Computed values

| Compound | Symmetry | Theory | Remark | E_mix (ref. Sc3Au2Zn4 and Sc3Au2Al4, both C2/m) [meV/atom] |
|---|---|---|---|---|
| Sc3Au2Al3Zn | Cm, No. 8 | DFT (PBEsol) | doubtful: the cell and its end members may not have kept one structure | -14.09 |